Computed values

Cd3PbTe4 [Pm-3m]
functional: rSCAN
remark: doubtful: it includes the strain energy of another functional's geometry
formation energy per atom: -0.38 eV per atom

Pt3Cu3Ga2 [No. 47]
functional: DFT-PBEsol
formation energy per atom: -0.41 eV per atom

In4BP5 [No. 160]
functional: r2SCAN+SOC
formation energy per atom: -0.12 eV per atom

Mn5Fe4Rh [No. 123]
functional: optPBE-vdW
formation energy per atom: 0.05 eV per atom

B5P2NSb2 [No. 160]
functional: DFT-r2SCAN
formation energy per atom: 0.27 eV per atom

Pt6Te5S [No. 155]
functional: DFT-HSE06
formation energy per atom: -0.20 eV per atom

Pt2Co5Cu [No. 65]
functional: PET-OMat-S (machine-learned potential)
formation energy per atom: -0.02 eV per atom

Ta2WMo6 [C2/m]
functional: DFT-PBEsol
formation energy per atom: -0.10 eV per atom